Within r2SCAN+rVV10, a neutral Si atom on In's site in clean InAs(111)B-2×2 (1.92 nm² cell) is found to have an average Si–host bond length for Si in the second atomic layer of 2.38 Å, an average Si–host bond length in the fourth layer of 2.41 Å and a mean bond length ⟨d(Si–host)⟩ for Si at a site in the 6th atomic layer of 2.40 Å.